First-principles data

r2SCAN molecular dynamics run on bare Si(111), with adatoms and rest atoms (2×2), one impact of a neutral 50 eV Ar atom, incident along the normal, on a line that passes 1.28 Å from Si 1.3 Å below the top and 1.35 Å from Si 1.8 Å below the top, slab at 0 K (remark: not checked against measurements; not converged with the k-mesh; one trajectory, not a mean) finished: relaxed depth of the Ar that stays (below the host's highest atom, negative above it) = 3.8 Å, distance from the Ar that stays to the nearest Si atom (after relaxing) = 2.86 Å, number of the slab's bonds left broken (between the atoms that remain, after relaxing) = 8, number of new bonds in the slab (between the atoms that remain, after relaxing) = 9